With r2SCAN+rVV10, we obtain for initially bare m-HfO2(-111) after adsorption of 1.5 HF/nm² (1.31 nm² supercell) (remark: from a provisional projection) an average H–O ICOHP of added H bonded to 1 O of -9.29 eV and a mean ICOBI per H–O bond, added H with 1 O neighbors of 0.78.